ordered Mg0.5Cd0.25Zn0.25S0.75Te0.25 (space group Pm) by GGA-PBEsol → mean nearest-neighbour (NN) distance of cadmium for a coordination number of 4 2.534 Å, mean nearest-neighbour (NN) distance of magnesium for a coordination number of 4 2.538 Å
Mg2ZnCdS4 (space group Cm) by HSE → mean nearest-neighbour (NN) distance of cadmium for a coordination number of 4 2.534 Å, mean nearest-neighbour (NN) distance of zinc for a coordination number of 4 2.373 Å
CdPbHg6Se8 (space group Pm) by r²SCAN → mean nearest-neighbour (NN) distance of cadmium for a coordination number of 4 2.681 Å, mean nearest-neighbour (NN) distance of lead for a coordination number of 4 2.937 Å
ordered Cu2Zn0.5Cd0.5GeSSe3 (space group Cm) by HSE → mean nearest-neighbour (NN) distance of cadmium for a coordination number of 4 2.616 Å, mean nearest-neighbour (NN) distance of zinc for a coordination number of 4 2.490 Å
ordered Zn0.1Cd0.3Hg0.6S0.2Te0.8 (space group Cm) by r²SCAN → mean nearest-neighbour (NN) distance of cadmium for a coordination number of 4 2.737 Å, mean nearest-neighbour (NN) distance of zinc for a coordination number of 4 2.601 Å
Cd3Hg9S10Se2 (space group Pm) by r²SCAN → mean nearest-neighbour (NN) distance of cadmium for a coordination number of 4 2.567 Å, mean nearest-neighbour (NN) distance of mercury for a coordination number of 4 2.592 Å
ordered Mg0.2Cd0.6Hg0.2Se0.2Te0.8 (space group Cm) by HSE → mean nearest-neighbour (NN) distance of cadmium for a coordination number of 4 2.808 Å, mean nearest-neighbour (NN) distance of magnesium for a coordination number of 4 2.790 Å
ordered Cd0.75Hg0.25S (space group Pm) by GGA-PBEsol → mean nearest-neighbour (NN) distance of cadmium for a coordination number of 4 2.527 Å, mean nearest-neighbour (NN) distance of mercury for a coordination number of 4 2.547 Å
ordered Hg0.25Mg0.625Cd0.125Te (space group Pm) by GGA-PBEsol → mean nearest-neighbour (NN) distance of cadmium for a coordination number of 4 2.819 Å, mean nearest-neighbour (NN) distance of magnesium for a coordination number of 4 2.790 Å
Zn2Cd4S5Se (space group P1) by HSE → mean nearest-neighbour (NN) distance of cadmium for a coordination number of 4 2.563 Å
ordered Zn0.25Cd0.75S0.25Se0.25Te0.5 (space group Pm) by GGA-PBEsol → mean nearest-neighbour (NN) distance of cadmium for a coordination number of 4 2.690 Å, mean nearest-neighbour (NN) distance of zinc for a coordination number of 4 2.547 Å
ordered Zn0.6Cd0.2Hg0.2Se0.2Te0.8 (space group Pm) by GGA-PBEsol → mean nearest-neighbour (NN) distance of cadmium for a coordination number of 4 2.748 Å, mean nearest-neighbour (NN) distance of zinc for a coordination number of 4 2.611 Å